{"formula": "Ga-site vacancy close to the HfO2/GaN(0001) interface", "case": "6.1 Å into the GaN from interface 1 (Ga-face (0001) GaN against HfO2), site bonded to 4 N", "xc": "hybrid DFT (HSE06)", "remark": "one site in one model; a metastable level; the defect moves or rebonds away from this site; this method missed its lab check", "energy of the +3/+2 transition level relative to the valence-band edge of GaN [eV]": 1.23, "trap depth below the GaN conduction band edge, +3/+2 transition [eV]": 1.98, "defect level (+3/+2) above E_V of a-HfO2 [eV]": 2.35, "conduction band minimum of amorphous HfO2 minus the (+3/+2) charge transition level [eV]": 3.21}
{"formula": "wurtzite GaN", "sg": "P63mc", "case": "complex formed by an Al-on-Ga substitution and a F-on-N substitution (AlGa–FN), charge 0, atom: Al with 1 F at 1.75 Å and 3 N at 1.85 to 1.86 Å, part of the defect", "xc": "DFT (r2SCAN)", "ground-state Bader charge of Al [e]": 2.43}
{"formula": "beta-Ga2O3", "sg": "C2/m", "case": "C on O's site next to interstitial H, on the O site with 3 Ga neighbours at a mean 1.91 Å, net spin 1 μB at charge 0 and 0 μB at charge -1", "xc": "HISS", "remark": "one charge is never the lowest (negative U); the host also self-traps holes; from an extrapolated curve; such barriers missed their lab check, and real ones can be far lower", "classical barrier for hole capture at charge state -1 (configuration-coordinate diagram) [eV]": 0.84}
{"formula": "Al(N(CH3)2)Cl2* on Al-terminated NiAl(100)", "xc": "detailed balance with unit sticking on RPBE//rev-vdW-DF2", "remark": "the same calculation in rev-vdW-DF2 missed its lab check on binding energies", "log10 of the thermal desorption rate constant k_des in s⁻¹ at 200 °C": -0.8, "log10 of the thermal desorption rate constant k_des in s⁻¹ at 300 °C": 2.5, "log10 of the thermal desorption rate constant k_des in s⁻¹ at 400 °C": 4.8}
{"formula": "AlHI_ads → AlH_ads + I_ads on aluminum-terminated Ni2Al3(10-11)", "xc": "harmonic transition-state theory on rev-vdW-DF2", "remark": "this method missed its lab check on barriers; the saddle has no imaginary mode on a rigid slab", "log10 of the rate constant of the forward reaction in s⁻¹ at 200 °C": 10.5, "log10 of the rate constant of the forward reaction in s⁻¹ at 300 °C": 10.8, "log10 of the rate constant of the forward reaction in s⁻¹ at 400 °C": 11.0, "log10 of the site-normalized backward rate constant in s⁻¹ at unit coverages, 300 °C": 6.4}
{"formula": "perfect crystal of fluorite NiSi2", "case": "uniaxial tensile strain perpendicular to (111) at 0 K, no Poisson contraction or shear, minimal cell precluding slip, positive in tension", "xc": "RPBE", "σ_n at ε = 48% [GPa]": 23.5}
{"formula": "SiO2 on the polar planes of SiC (4H polytype)", "case": "C atom (bonded to 4 Si at 1.79 to 1.86 Å; 2.5 Å from the defect's centre; 1.6 Å into the 4H-SiC from the interface at the Si face (0001) of 4H-SiC) at a C dangling bond (backed by three Si, a C adatom over a second-layer C) with N in place of the C (charge -1; spin moment 1 μB; 0.3 Å into the amorphous SiO2 from the interface at the Si face (0001) of 4H-SiC) in a stack", "xc": "hybrid DFT (HSE06)", "remark": "one small model of the interface; its carriers may lie in a trap of the stack's own; atoms move off their sites", "C IAO charge (ground state) [e]": -1.12}
{"formula": "cyclo[CH2CH2CH2CH2CHCH]* on Ir(100)", "xc": "optB88-vdW//rev-vdW-DF2", "remark": "the same calculation in rev-vdW-DF2 missed its lab check", "adsorption energy E_ads (negative = bound) [eV]": -1.74, "formation energy relative to CH4(g) and H2(g) [eV]": 3.47}
{"formula": "zinc-blende GaSb", "case": "complex formed by a vacancy on the Sb sublattice and the H interstitial (V(Sb)–H(i)), charge 0, Cs symmetry, local vibrational mode: the highest of 3, mainly a stretch of Ga-H", "xc": "RPBE at r2SCAN's lattice", "ω_harm (64-site cell, 1 k-point) [cm-1]": 1721}
{"formula": "amorphous 2:3:1 indium-gallium-zinc oxide", "case": "O atom (bonded to 4 In; 3.87 Å from the defect) at interstitial H (charge +1; as a hydroxyl; nearest metals Ga at 2.5 Å, Ga at 2.6 Å, Ga at 2.6 Å, Zn at 2.7 Å and In at 2.8 Å)", "xc": "LAK on r2SCAN geometries", "remark": "such values missed their lab check; a learned potential made the glass", "C_Q(¹⁷O) [MHz]": -1.62}
{"formula": "pristine (111) facet of Ni", "case": "ordered monolayer of the carboxylic acid C13H10O2 (R-COOH → RCOO* + ½ H2, R = biphenyl-4-yl), coverage 3.85 molecules nm⁻², 2 per surface cell", "xc": "BEEF-vdW on rev-vdW-DF2 geometries", "remark": "this kind of calculation missed its lab check; such changes were mostly too negative", "work function change upon coating [eV]": -1.34}
{"formula": "CaMgSi2O6 glass", "case": "one triplet O2 molecule, at the bottleneck in one periodic cell, closest contact 2.16 Å between O of the gas and Mg of the glass, opening centred 1.91 Å from the nearest atom of the undisturbed structure", "xc": "r2SCAN+rVV10", "remark": "not checked against measurements; a learned potential made the glass; bonds of the glass change; the search can miss sites where the gas takes an electron or reacts; what the saddle joins is unconfirmed; one of the path's saddles is unconfirmed, so the barrier may be too low; the top is approximate, as no saddle converged", "energy barrier for permeation from the gas phase to the highest saddle point on the most favourable path through the glass [eV]": 1.50, "E_TS − E_min for diffusion (TS: highest point of the easiest path through the glass, min: lowest-energy site) [eV]": 1.58, "ZPVE contribution to the permeation energy barrier [eV]": 0.05}
{"formula": "interstitial H in amorphous InGaZnO4 (cooled at 270 K/ps)", "case": "168-atom sample no. 8", "xc": "HSE06 + transition-state theory with r2SCAN prefactors", "remark": "a learned potential made the glass; the activation energy is too high, to judge by measurements", "log10 D_eff [cm²/s] (T = 100 °C, E_F = CBM, trapping at q = -1)": -15.8, "log10 D_eff [cm²/s] (T = 200 °C, E_F = CBM, trapping at q = -1)": -12.8}
{"formula": "amorphous indium gallium oxide with an atomic In:Ga ratio of 1:5", "case": "O atom (of a hydroxyl; neighbours Ga at 1.86 Å (which has 4 O), In at 2.11 Å (6 O); H at 0.986 Å; 0.99 Å from the defect) at interstitial H (charge -1; as a hydroxyl; nearest metals Ga at 2.2 Å, Ga at 2.4 Å, In at 2.7 Å, In at 3.0 Å and Ga at 3.2 Å)", "xc": "HSE06 ΔSCF on r2SCAN geometries", "remark": "a learned potential made the glass; metals trap two of the electrons, and in HSE06 such forms are almost never as stable as charge +1; includes a lasting rearrangement of the glass; without the cell's charged background, about 0.2 eV higher per unit of positive charge", "ΔE_B(O 1s) with respect to the pristine-film O average [eV]": 0.66}
{"formula": "aqueous-phase oxidation of Si(GeH3)2(OH)-GeH3 (a model cluster for SiGe) with H2SO5 at the Si-Ge bond", "case": "extra explicit H2O: 3, etchant: 1 M and preassociated, oxidation: multistep", "xc": "PBE0-D3(BJ)/SMD//B3LYP-D4", "remark": "this method missed its lab check", "complexation free energy at 25 °C (reactant complex minus separated reactants) [kJ mol⁻¹]": 12.3, "ΔG of the adduct intermediate with respect to the separate reactants at 25 °C [kJ mol⁻¹]": 81.1, "Gibbs energy of the second transition state relative to the separated reactants, Ge-O forms, Si-Ge breaks, O-O breaks and 2 H transfers, 25 °C [kJ mol⁻¹]": 71.3, "free energy of the product complex with respect to the isolated reactants at 25 °C [kJ mol⁻¹]": -425.7}
{"formula": "galena (PbS)", "case": "Sn-on-S substitution (SnS), μ_i = μ_i(pure element) for every species", "xc": "hybrid DFT (HSE06)", "remark": "a lower state may be missing; not checked against measurements", "formation energy ΔE_f with the Fermi level at the center of the bandgap [eV]": 3.27, "q minimizing the formation energy E_f(q) at E_F = E_g/2 above the VBM [e]": -2, "formation energy at the VBM for charge state -2 [eV]": 4.07}
{"formula": "near-interface Ga-O bond (regular, non-defective) in SiO2 on polar-face GaN", "case": "0.0 Å into the GaN from interface 1, the Ga face, (0001), of GaN against SiO2, total charge 0, reaction: Ga-O + H2O → Ga-OH + H-O", "xc": "DFT (r2SCAN)", "remark": "one path at one site in one model; not checked against measurements", "E_TS − E_IS [eV]": 0.13}
{"formula": "reactant complex of the gas-phase ligand exchange NbCp(CO)4 + AlH3 → NbH(CO)4 + AlH2Cp", "case": "total electron spin 0", "xc": "ωB97X-D3(BJ)", "Nb–C separation for the bond that undergoes scission in the reaction [angstrom]": 2.37, "Mayer bond order of the reaction's scissile Nb–C bond": 2.02, "Al–H separation for the bond that undergoes scission in the reaction [angstrom]": 1.60, "Mayer bond order of the reaction's scissile Al–H bond": 0.94, "Nb–H distance (bond formed in the reaction) [angstrom]": 4.37, "Mayer bond order for the niobium–hydrogen bond established in the course of the reaction": 0.00}
{"formula": "ordered Hf0.5Zr0.5O2", "sg": "Pc", "case": "Cr-on-Hf substitution (CrHf), spin magnetic moments of 3 and 4 μB in charge states -1 and -2, respectively", "xc": "HSE06 + one-dimensional multiphonon theory", "remark": "such values missed their lab check badly, and real capture can be far faster", "electron capture cross section by direct multiphonon emission at 300 K for the defect in charge state -1 [cm²]": 6.8e-17, "electron capture cross section by direct multiphonon emission at 150 K for the defect in charge state -1 [cm²]": 2.3e-17, "electron capture cross section by direct multiphonon emission at 450 K for the defect in charge state -1 [cm²]": 1e-16, "electron trapping coefficient at 300 K via direct multiphonon emission, trap charge state -1 prior to capture [cm³/s]": 5.9e-10, "local Arrhenius activation energy of the electron-capture cross-section σ_n at about 300 K, trap charge -1 before capture [eV]": 0.03}
{"formula": "first intermediate in the aqueous cleavage of the Si-O bond of SiF3-OSn(OH)3 (a cluster model of a silicate of Sn) by F⁻", "case": "3 further explicit waters, etchant at 1 mol/L, associative path; at this point: adduct", "xc": "ωB97M-V/SMD//B3LYP-D4", "WBI(Si–O_leaving)": 0.79, "partial charge on the central Si from IAO population analysis [e]": 2.01, "intrinsic atomic orbital (IAO) charge of the departing oxygen [e]": -1.06}
{"formula": "PtAl2", "sg": "Fm-3m", "case": "P interstitial (P(i)), most stable site, P replaces Pt and kicks it off its lattice site, P bonded to 8 Al, displaced Pt off-lattice, P referenced to P2 gas", "xc": "PBEsol on rescaled r2SCAN geometries", "remark": "not checked against measurements; the lowest interstitial has a host atom off its site, which may take a high barrier to reach; in the undisturbed crystal it would dissolve less, bind to vacancies much more strongly and perhaps move faster", "dissolution energy neglecting zero-point vibrations [eV]": -1.29, "solution energy including r2SCAN zero-point energy [eV]": -1.28}
{"formula": "amorphous indium gallium oxide with an atomic In:Ga ratio of 2:1", "case": "O atom (bonded to 2 In and 1 Ga; 2.74 Å from the defect) at an O vacancy holding two H (charge 0; as two H on metals; the missing O was bonded to 2 In and 2 Ga; nearest metals In at 1.9 Å, Ga at 2.1 Å, In at 2.1 Å, Ga at 2.9 Å and Ga at 3.4 Å)", "xc": "DFT (r2SCAN)", "remark": "such values missed their lab check; a learned potential made the glass; includes a lasting rearrangement of the glass", "C_Q(¹⁷O) [MHz]": 2.96, "quadrupolar asymmetry": 0.81}
{"formula": "diffusion of the pair of substitutional S and a vacancy on Al sites along the coincidence interface of Al3Sc(111) with N-terminated wurtzite AlN(000-1)", "case": "surface cell ratio 4:13, misorientation 13.9°, ε1 = 3.2% and ε2 = 3.2% in AlN", "xc": "RPBE", "remark": "the same calculation in r2SCAN missed its lab check; an idealized interface", "migration barrier along [10-1] [eV]": 1.82, "migration barrier along [-12-1] [eV]": 1.82, "lowest-direction migration energy relative to bulk [eV]": 0.59, "migration barrier in the easiest direction minus the bulk's, plus the segregation energy [eV]": -1.49}
{"formula": "Al2O3 on 4H-SiC(0001)", "case": "O atom (bonded to 3 Al at 1.76 to 1.89 Å; 3.9 Å from the defect's centre; 4.3 Å into the amorphous Al2O3 from the interface at the C face (000-1) of 4H-SiC) at an O vacancy (charge 0; 2.1 Å into the amorphous Al2O3 from the interface at the C face (000-1) of 4H-SiC) in a stack", "xc": "PBEsol ΔSCF on HSE06 geometries", "remark": "atoms' shifts narrowly missed their lab check; one small model of the interface", "O 1s binding energy shift relative to the average inside the defect-free amorphous Al2O3 [eV]": -0.68, "initial-state term of the O 1s XPS chemical shift, measured from the mean peak position within the amorphous Al2O3 layer of the model without the defect [eV]": -0.60, "screening contribution to the O 1s binding-energy shift with respect to the average inside the a-Al2O3 without the defect [eV]": -0.08}